tetragonal Cr2AlSi3 [P4mm, #99] / r2SCAN meta-GGA / mean imaginary part of the interband dielectric function from 800 to 2500 nm: 11